- orthorhombic CuScSn2S5 (Cmc21, No. 36): r2SCAN meta-GGA mean Bader basin volume (Cu) 13.6 Å³, mean Bader basin volume (Sc) 10.2 Å³, mean Bader basin volume (Sn) 20.9 Å³, mean Bader basin volume (S) 27.1 Å³
- tetragonal La2Pt3Al4Sn (P-4m2, No. 115): r2SCAN meta-GGA mean Bader basin volume (La) 21.8 Å³, mean Bader basin volume (Pt) 33.1 Å³, mean Bader basin volume (Al) 8.5 Å³, mean Bader basin volume (Sn) 27.1 Å³
- Sc2InSn2 (P4/mbm): r2SCAN meta-GGA mean Bader basin volume (Sc) 13.5 Å³, mean Bader basin volume (In) 28.7 Å³, mean Bader basin volume (Sn) 31.8 Å³
- TiGeVO6 (P42nm): r2SCAN+U mean Bader basin volume (Ti) 6.8 Å³, mean Bader basin volume (Ge) 6.0 Å³, mean Bader basin volume (V) 6.8 Å³, mean Bader basin volume (O) 11.5 Å³
- tetragonal BaCoRuP2 (I-4m2, No. 119): r2SCAN meta-GGA mean Bader basin volume (Ba) 25.3 Å³, mean Bader basin volume (Co) 12.1 Å³, mean Bader basin volume (Ru) 16.7 Å³, mean Bader basin volume (P) 20.1 Å³
- tetragonal spinel CuCr2O4: r2SCAN+U mean Bader basin volume (Cu) 10.9 Å³, mean Bader basin volume (Cr) 7.5 Å³, mean Bader basin volume (O) 11.3 Å³
- tetragonal PdAuSn4 (P4/mmm, No. 123): r2SCAN meta-GGA mean Bader basin volume (Pd) 21.4 Å³, mean Bader basin volume (Au) 25.4 Å³, mean Bader basin volume (Sn) 24.4 Å³
- cubic Ca4P2Te (Fd-3m, No. 227): r2SCAN+rVV10 mean Bader basin volume (Ca) 16.4 Å³, mean Bader basin volume (P) 47.9 Å³, mean Bader basin volume (Te) 70.4 Å³